Within r²SCAN, an O atom (bonded to 2 In and 1 Ga; 2.29 Å from the defect) at interstitial H (charge +1; as a hydroxyl; nearest metals Zn at 2.2 Å, Zn at 2.4 Å, In at 2.5 Å, Ga at 2.7 Å and Ga at 2.8 Å) in amorphous InGaZnO4 (remark: not checked against measurements; a learned potential made the glass; without the cell's charged background, about 0.2 eV higher per unit of positive charge; with the core hole its sign may differ) is found to have an O 1s binding energy shift without final-state effects, relative to the O average in the defect-free film of -0.42 eV and an O 1s binding energy shift in the initial-state approximation, relative to the same atom without the defect of -0.01 eV.